Crystal & Functional & Interfacial energy per unit area (γ_int) [J/m^2] \\
\hline
W/ZnTe(001) interface & r2SCAN meta-GGA & 2.26 \\
Nb3Sn/c-BN(001) interface & r2SCAN meta-GGA & 3.38 \\
K/CdZnTe2(001) interface & r2SCAN meta-GGA & -1.98 \\
Sc3In/3C-SiC(001) interface & r2SCAN meta-GGA & 1.17 \\
CaAl2/diamond(001) interface & r2SCAN meta-GGA & 3.91 \\
Y3Si5/Si(001) interface, with Pd segregated at the interface & r2SCAN meta-GGA & 0.55 \\
HfMo2/GaN(000-1) interface & r2SCAN meta-GGA & 0.29 \\
HfNi2Si2 on β-Ga2O3(001) & r2SCAN meta-GGA & 0.34 \\
Ni3Si/c-BN(001) interface & r2SCAN meta-GGA & 3.33 \\
MoSi2/Si(001) interface, with Hf segregated at the interface & r2SCAN meta-GGA & 1.46 \\
Ti2Pd3 on O-terminated diamond(111) & r2SCAN meta-GGA & -6.21 \\
ZrZn on β-Ga2O3(001) & r2SCAN meta-GGA & -2.29 \\
PdSn4/β-Ga2O3(100) interface & r2SCAN meta-GGA & 1.15 \\
BeCu/β-Ga2O3(-201) interface & r2SCAN meta-GGA & -3.18 \\
CaAl2/β-Ga2O3(100) interface & r2SCAN meta-GGA & -2.92 \\
ScAl3/6H-SiC(000-1) interface & r2SCAN meta-GGA & 1.66 \\
WGe2/Cd2SeTe(110) interface & r2SCAN meta-GGA & 1.17 \\
ZrB12/α-Ga2O3(11-20) interface & r2SCAN meta-GGA & -1.37 \\
HfPt3/GaAs(110) interface & r2SCAN meta-GGA & 1.13 \\
YS/3C-SiC(110) interface & r2SCAN meta-GGA & 2.04 \\
PdGe on ZnO(0001) & r2SCAN meta-GGA & 1.17 \\
Cr3Ga/β-Ga2O3(001) interface & r2SCAN meta-GGA & 2.06 \\
NbB2 on InP(001) & r2SCAN meta-GGA & 1.15 \\
PtSn2 on InGaP2(001) & r2SCAN meta-GGA & 0.76 \\